{"compound": "HfTi₂Ni₄Sb₄", "space_group": "No. 40", "method": "DFT (PBEsol)", "remark": "doubtful", "hole conductivity effective mass (directional harmonic mean) [m0]": 0.652}